With optB88-vdW, we obtain for a neutral Ga-on-Se antisite (site 3 of 4) in InGa3Se4 (space group P3m1) (32-atom cell, from the pure elements) (remark: doubtful: it includes the strain energy of another functional's geometry) a ΔEf of 2.6 eV.
With GGA-PBEsol, we obtain for a Va(Ta)⁰ center in YScTa2Ga4As4 (space group C222) (24-atom supercell, elemental reference states) a ΔEf of 2.0 eV.
With SevenNet-0 (machine-learned potential), we obtain for a Va(Nb)⁰ center (site 1 of 2) in KBa2Nb3O9 (space group P-3m1) (30-atom supercell, elemental reference states) a ΔEf of 4.9 eV.
Calculations on a Va(Se)⁰ center in Bi4Te2Se (space group R-3m) (28-atom supercell, elemental reference states) with DFT-LDA (remark: doubtful: it includes the strain energy of another functional's geometry) yield a ΔEf of 2.1 eV.
With GGA-PBEsol, we obtain for a Va(Ge)⁰ center (next to 2 Ge and 2 Si) in Ge2Si7C (space group Cm) (30-atom supercell, elemental reference states) a ΔEf of 1.6 eV.
With GGA-PBEsol, we obtain for a Bi(Mn)⁰ center in KMnBi (space group P4/nmm) (24-atom supercell, elemental reference states) a ΔEf of 0.5 eV.
With r²SCAN+rVV10, we obtain for a F(i)⁰ center in W2Mo2Te5SSe2 (space group Cm) (24-atom supercell, elemental reference states) a ΔEf of -1.5 eV.
Calculations on a Pt(Se)⁰ center (site 3 of 5) in a sheet of Pt3SSe5 (27-atom supercell, elemental reference states) with PET-MAD-S 1.6 (machine-learned potential) yield a ΔEf of 2.5 eV.
Calculations on a Va(Re)⁰ center (site 3 of 3) in Re7B3 (space group P63mc) (supercell of 40 atoms, under rhenium-rich conditions) with GGA-PBE yield a ΔEf of 2.0 eV.
Calculations on a W(Te)⁰ center in a sheet of WTe2 (supercell of 36 atoms, under tungsten-rich conditions) with GGA-PBE (remark: doubtful: it includes the strain energy of another functional's geometry) yield a ΔEf of 4.2 eV.
Calculations on a neutral Ti vacancy (site 1 of 3) in HfZr2Ti3N6 (space group P1) (36-atom cell, from the pure elements) with optB88-vdW (remark: doubtful: it includes the strain energy of another functional's geometry) yield a ΔEf of 2.9 eV.
With GGA-PBEsol, we obtain for a Va(O)⁰ center (next to 2 Ta) in K2TaNbO6 (space group P4/mmm) (40-atom supercell, elemental reference states) (remark: doubtful) a ΔEf of 5.7 eV.
With r²SCAN, we obtain for a Va(Te)⁰ center (site 1 of 7) in WMo3SeTe7 (space group P3m1) (36-atom supercell, elemental reference states) (remark: doubtful: it includes the strain energy of another functional's geometry) a ΔEf of 1.8 eV.
Calculations on a N(C)⁰ center in TiHfCN (space group R3m) (28-atom supercell, elemental reference states) with LAK (remark: doubtful: it includes the strain energy of another functional's geometry) yield a ΔEf of -1.7 eV.
Calculations on a neutral Mn vacancy in Rb2MnS2 (space group Ibam) (30-atom cell, from the pure elements) with r²SCAN+rVV10 (remark: not the ground state; doubtful: it includes the strain energy of another functional's geometry) yield a ΔEf of 2.9 eV.
With PET-OMat-S (machine-learned potential), we obtain for a neutral In vacancy (site 3 of 3) in In3AlO6 (space group R3) (40-atom cell, from the pure elements) a ΔEf of 7.8 eV.
With MACE-MPA-0 (machine-learned potential), we obtain for an Al(In)⁰ center in InAlSb2 (space group P-4m2) (32-atom supercell, elemental reference states) a ΔEf of 0.0 eV.
Calculations on a Va(Ge)⁰ center (site 7 of 7) in Sn2SiGe7 (space group Cm) (30-atom supercell, elemental reference states) with SevenNet-0 (machine-learned potential) yield a ΔEf of 1.4 eV.
Calculations on a Va(Y)⁰ center in rock-salt YN (space group Fm-3m) (supercell of 32 atoms, under nitrogen-rich conditions) with GGA-PBE yield a ΔEf of 5.0 eV.
Calculations on a neutral Ge vacancy (next to 1 Ge and 3 Si) in Ge2Si5 (space group C2/m) (42-atom cell, Si-rich) with SevenNet-0 (machine-learned potential) yield a ΔEf of 2.1 eV.
Calculations on a Va(N)⁰ center (next to 1 Ge) in Zr3Ge3N8 (space group R3) (28-atom supercell, elemental reference states) with GGA-PBE (remark: doubtful: it includes the strain energy of another functional's geometry) yield a ΔEf of 1.7 eV.
Calculations on a Va(Al)⁰ center in RuAl2 (space group I4/mmm) (supercell of 27 atoms, under aluminum-rich conditions) with GGA-PBEsol yield a ΔEf of 2.8 eV.
Calculations on an In(Cu)⁰ center (site 1 of 2) in Cu2InGaS4 (space group I-4) (32-atom supercell, elemental reference states) with GGA-PBEsol (remark: doubtful: it includes the strain energy of another functional's geometry) yield a ΔEf of 1.8 eV.
With AM05, we obtain for a Cu(i)⁰ center in CaCN2 (space group R-3m) (32-atom supercell, elemental reference states) (remark: doubtful: it includes the strain energy of another functional's geometry) a ΔEf of 3.7 eV.